## cubic CdTe
r2SCAN+rVV10 results
magnetic moment per atom: 0.00 μB per atom

## RhNd2Ge6 (Amm2)
r²SCAN results
formation energy from the elements: -0.57 eV atom⁻¹

## AlScO3 (R-3)
r2SCAN+rVV10 results
magnetic moment per atom: 0.00 μB per atom

## GeF2Cl2 as modeled
VASP (PBE-TS) results
lattice energy: 43.4 kJ mol⁻¹
molar volume: 73.4 cm³/mol
D_calc: 2.47 g/cm3

## MnP-type FeAs
r²SCAN results
magnetic moment per atom: 0.00 μB per atom

## AlSb grown at 600 °C (anion share 0.55) with Be at a doping level of 10^18.1 cm⁻³
Our DFT code (r2SCAN) results
log₁₀ of the free-hole density n_h in cm⁻³: 18.02
acceptor binding energy: 0.0293 eV
supersaturation of the dopant: -0.448 eV

## PbCa3(221) (Pm-3m)
PBE results
electron work function: 2.60 eV

## EuRaO2 (R-3m)
r²SCAN results
formation energy from the elements: -2.72 eV atom⁻¹

## PbMgB2O6 (R-3)
r2SCAN+rVV10 results
CBM effective mass: 0.95 m_e

## VRbTeO6 (P3)
r2SCAN+U results
D_calc: 4.17 g/cm3
energy above the lowest-energy combination of other phases: 70 meV per atom

## Ga2Ni5Sr7O20 (C2)
r²SCAN results
calculated lowest direct bandgap: 1.25 eV

## NbSiAs (P4/nmm), (001) surface
r2SCAN+rVV10 results
specific surface energy: 1.19 J m-2